DFT results

crystal	space group	functional	mean surface energy of the equilibrium shape, from slabs that a learned potential relaxed and DFT didn't [J/m²]	share of the equilibrium shape on its main form of face, from slabs that a learned potential relaxed and DFT didn't [%]	flatness of the equilibrium shape, from slabs that a learned potential relaxed and DFT didn't	elongation of the equilibrium shape, from slabs that a learned potential relaxed and DFT didn't	sphericity of the equilibrium shape, from slabs that a learned potential relaxed and DFT didn't
KBa3Sn2TaO10	P4/mmm	a learned potential, on slabs that it relaxed and DFT didn't	0.79	59	2.78	1	0.75
Bi₂Ta₅Te₂	P4/mmm	a learned potential, on slabs that it relaxed and DFT didn't	0.57	68	4.37	1	0.65